Computed values

Task: estimate the r2SCAN+SOC result for HfTiSi in P31m.
Answer: density of electronic states g(E) within roughly 0.4 eV on either side of the Fermi level 0.576 states/eV per atom